Simulation summary

Formula & Case & Functional & Remark & Result \\
\hline
5-layer stack of BN in Ab Bc Ca Ac Cb stacking & bottom-up stacking notation, uppercase anions & r2SCAN+rVV10 & - & cell parameter a (kept at the isolated-layer value) 2.498 Å \\
6-monolayer-thick MoSe2 film stacked AbA/BcB/AbA/BcB/AbA/BcB from bottom to top & bottom-up stacking notation, uppercase anions & optB86b-vdW & not checked against measurements & cell parameter a (kept at the isolated-layer value) 3.291 Å; interlayer binding energy per interface 24.97 meV Å⁻²; potential step ΔV (upper minus lower vacuum) -52.5 mV; OOP 2D polarization (positive when pointing up) -0.465 pC/m \\
parallel-stacked heterobilayer of SnS2 on GaS sliding from the AbbA BcA to the AbbA CaB configuration & bottom-up stacking notation, uppercase anions, strained into a commensurate 1×1 cell & r2SCAN+rVV10 & not checked against measurements & lattice constant 3.612 Å; in-plane biaxial strain of the GaS layer 1.01 %; in-plane biaxial strain of the SnS2 layer -1.17 %; change in the electrostatic potential discontinuity, top-side minus bottom-side vacuum 31.8 mV; magnitude of ΔP_2D/2 on switching (out-of-plane dipole per unit area) 0.141 pC/m; interlayer binding energy (in AbbA BcA stacking) 15.39 meV/Å² \\
5-layer stack of WSe2 in AbA CaC AcA CaC AcA stacking & bottom-up stacking notation, uppercase anions & optB86b-vdW & not checked against measurements & cell parameter a (kept at the isolated-layer value) 3.297 Å; interlayer binding energy per interface 25.28 meV Å⁻²; potential step ΔV (upper minus lower vacuum) 50.6 mV; OOP 2D polarization (positive when pointing up) 0.448 pC/m \\
a stack of MoS2, MoS2 and WS2 (bottom to top) in AbA BcB AbA stacking & sites lettered from the bottom, anions in capitals, strained to a common lattice & optB86b-vdW & not checked against measurements & lattice constant 3.164 Å; interlayer binding energy per interface 25.19 meV Å⁻²; potential step ΔV (upper minus lower vacuum) 33.9 mV; OOP 2D polarization (positive when pointing up) 0.300 pC/m \\
5L WS2 (AbA BaB AcA CbC BcB) & bottom-up stacking notation, uppercase anions & DFT-LDA & not checked against measurements & cell parameter a (kept at the isolated-layer value) 3.131 Å; potential step ΔV (upper minus lower vacuum) -157.9 mV; OOP 2D polarization (positive when pointing up) -1.398 pC/m \\
5L MoS2 (AbA CaC AcA CaC AbA) & bottom-up stacking notation, uppercase anions & r2SCAN+rVV10 & - & cell parameter a (kept at the isolated-layer value) 3.171 Å \\
bilayer MoSe2 capped with a single layer of WSe2 in an AbA CaC AbA arrangement & bottom-up stacking notation, uppercase anions, strained into a commensurate 1×1 cell & r2SCAN+rVV10 & not checked against measurements & lattice constant 3.303 Å; in-plane biaxial strain of the MoSe2 layer 0.01 %; in-plane biaxial strain of the WSe2 layer -0.02 %; interlayer binding energy per interface 21.56 meV Å⁻²; potential step ΔV (upper minus lower vacuum) 36.4 mV; OOP 2D polarization (positive when pointing up) 0.322 pC/m \\
an antiparallel bilayer of ZrSe2 sliding from AbC AcB to AbC BaC stacking & under a vertical pressure of 8 GPa, sites lettered from the bottom, anions in capitals & r2SCAN+rVV10 & not checked against measurements & cell parameter a (kept at the isolated-layer value) 3.791 Å; change in the electrostatic potential discontinuity, top-side minus bottom-side vacuum -116.6 mV; magnitude of ΔP_2D/2 on switching (out-of-plane dipole per unit area) 0.516 pC/m; E_barrier for interlayer sliding 60.40 meV per unit cell; area-normalised energy barrier to interlayer sliding 4.852 meV Å⁻²; maximum interfacial shear stress between the sliding layers 1107 MPa \\
antiparallel PtS2 homobilayer switching from AbC AcB to AbC BaC stacking by interlayer sliding & with +4% biaxial strain applied, stacking notation starts at the bottom, capitals mark anions & DFT-LDA & not checked against measurements & lattice constant set equal to that of the correspondingly strained monolayer 3.659 Å; change in the electrostatic potential discontinuity, top-side minus bottom-side vacuum -248.3 mV; magnitude of ΔP_2D/2 on switching (out-of-plane dipole per unit area) 1.099 pC/m; E_barrier for interlayer sliding 31.92 meV per unit cell; area-normalised energy barrier to interlayer sliding 2.752 meV Å⁻²; maximum interfacial shear stress between the sliding layers 660 MPa \\
3-layer stack of WSi2N4 in AbBcBbA BaAcAaB AbBcBbA stacking & bottom-up stacking notation, uppercase anions & optB86b-vdW & not checked against measurements & cell parameter a (kept at the isolated-layer value) 2.908 Å; interlayer binding energy per interface 30.07 meV Å⁻²; potential step ΔV (upper minus lower vacuum) 0.0 mV; OOP 2D polarization (positive when pointing up) 0.000 pC/m \\
bilayer of α-In2Se3-type Ga2Se3 (fourfold side down) sliding from AbBcA BaAcB to AbBcA CbBaC stacking & bottom-up stacking notation, uppercase anions & DFT-LDA & not checked against measurements & cell parameter a (kept at the isolated-layer value) 3.736 Å \\
3-layer stack of InSe in AbbA CaaC AccA stacking & bottom-up stacking notation, uppercase anions & r2SCAN+rVV10 & - & cell parameter a (kept at the isolated-layer value) 4.005 Å \\
bilayer of WSSe (S-W-Se from the bottom) on MoSe2 sliding from AbA BaB to AbA CbC stacking & bottom-up stacking notation, uppercase anions, strained into a commensurate 1×1 cell & optB86b-vdW & not checked against measurements & lattice constant 3.259 Å; change in the electrostatic potential discontinuity, top-side minus bottom-side vacuum -14.7 mV; magnitude of ΔP_2D/2 on switching (out-of-plane dipole per unit area) 0.065 pC/m \\
an antiparallel bilayer of PtS2 on GaS sliding from AbbA BaC to AbbA CbA stacking & sites lettered from the bottom, anions in capitals, strained to a common lattice & DFT-LDA & not checked against measurements & lattice constant 3.525 Å; change in the electrostatic potential discontinuity, top-side minus bottom-side vacuum -157.4 mV; magnitude of ΔP_2D/2 on switching (out-of-plane dipole per unit area) 0.697 pC/m; sliding barrier (out of AbbA CbA stacking) 24.65 meV per unit cell; sliding barrier per area (out of AbbA CbA stacking) 2.291 meV/Å²; sliding barrier (out of AbbA BaC stacking) 13.41 meV per unit cell \\
bilayer of GaSe-type In2SSe (Se-In-In-S from the bottom) on InSe sliding from AbbA BaaB to AbbA CbbC stacking & bottom-up stacking notation, uppercase anions, strained into a commensurate 1×1 cell & r2SCAN+rVV10 & not checked against measurements & lattice constant 3.966 Å; in-plane biaxial strain of the InSe layer -0.97 %; biaxial strain of the GaSe-type In2SSe (Se-In-In-S from the bottom) layer 0.93 %; magnitude of the electrostatic potential step across a lone GaSe-type In2SSe layer on this lattice 0.169 V; change in the electrostatic potential discontinuity, top-side minus bottom-side vacuum -0.4 mV; magnitude of ΔP_2D/2 on switching (out-of-plane dipole per unit area) 0.002 pC/m \\